Simulation summary

## Mg2Ni2GeSi in P4/nmm, No. 129
r2SCAN meta-GGA results
mass density: 4.85 g/cm3
decomposition energy (negative if stable): 80 meV/atom
energy of cohesion: 3.91 eV atom⁻¹
total DOS at the Fermi energy: 0.52 per eV per atom

## ordered In0.5Al1.5O3 in Pna2_1, No. 33
r2SCAN meta-GGA results
mass density: 4.81 g/cm3
decomposition energy (negative if stable): 43 meV/atom
energy of cohesion: 5.92 eV atom⁻¹